CrAsO₄ (space group P-42₁m, no. 113) by r2SCAN+U → lead of parallel spins over the best other order -19 meV per magnetic atom